Simulation summary

Co<sub>5</sub>Ni<sub>2</sub> intermetallic (space group C2/m), (001) facet, 10.8-Å-thick slab / r2SCAN+rVV10 / work function 4.3 eV
(110) SrRh<sub>2</sub>SiGe surface (space group P4/nmm), 4.2-Å-thick slab / PBEsol / work function 3.7 eV
Ni<sub>3</sub>AgAl<sub>4</sub> intermetallic (space group P4/mmm), (110) facet, 10.2-Å-thick slab / r2SCAN / work function 4.7 eV
titanium indium nitride (Ti<sub>3</sub>InN) (space group C2/m), (100) facet, 17.7-Å-thick slab / SCAN+rVV10 / work function 4.0 eV
Y4Rh2Au, (10-11) film, about 12 Å thick (on the ordered crystal's own axes), with Lu for the outermost Y / HSE06 / work function 3.1 eV
Mn<sub>4</sub>GeS<sub>8</sub>, (001)-oriented film, approximately 14 Å thick, indexed in the ordered unit cell, with Te on the outermost S sites / PBEsol (remark: doubtful) / work function 3.9 eV
niobium ruthenium germanide (NbRu<sub>3</sub>Ge<sub>2</sub>) (space group P4/mmm), (101) facet, 5.7-Å-thick slab / optB88-vdW / work function 4.6 eV
SrZn<sub>2</sub>In intermetallic (space group R3m), (11-20) facet, 6.6-Å-thick slab / vdW-DF3-opt1 / work function 3.6 eV
tungsten chromium boride (WCrB) (space group Immm), (100) facet, 6.1-Å-thick slab / HISS / work function 4.2 eV
calcium indium germanide (CaIn<sub>2</sub>Ge<sub>2</sub>) (space group P-3m1), (11-20) facet, 6.6-Å-thick slab / PBEsol / work function 4.3 eV
VFeGa (space group I4mm), (110) surface, 14.1 Å film / r2SCAN+rVV10 / work function 4.8 eV
TiRh<sub>2</sub>Sn intermetallic (space group I4/mmm), (100) facet, 8.2-Å-thick slab / vdW-DF3-opt2 / work function 4.5 eV